{"compound": "NbTaRb2S6", "space_group": "Imm2", "method": "HSE06", "remark": "doubtful: it includes the strain energy of another functional's geometry", "energy of mixing from RbNbS3 and RbTaS3 in the Amm2 structure [meV/atom]": -58.21}